Q: What does rev-vdW-DF2 give for the band of the C-C stretch of CH3 bonded to C (the lower in wavenumber of 2 such; 3 modes per cell) at the reacting site after the step O-H* + Hf(OiPr)4 → O-Hf(OiPr)3* + iPrOH on α-cristobalite SiO2(101) with a single-silanol density of 4.9 nm⁻² (cell area 1.6 nm²) (remark: the product may have lower forms)?
A: The mean bond distance of the stretching bonds is 1.524 angstrom.